Computed values

r2SCAN predicts that VSi2 in P6222 (C40 structure, in shear on (0001) along [-12-10], other stresses relaxed) has an interatomic distance of the Si-Si neighbours stretched most by the load at 17.5% strain in shear of 2.615 Å, an interatomic distance of the Si-Si neighbours stretched most by the load at 19.2% strain in shear of 2.634 Å, an interatomic distance of the Si-Si neighbours stretched most by the load at 20.1% strain in shear of 2.640 Å, an interatomic distance of the Si-Si neighbours stretched most by the load at 21% strain in shear of 2.648 Å and an interatomic distance of the Si-Si neighbours stretched most by the load at 24.5% strain in shear of 2.538 Å.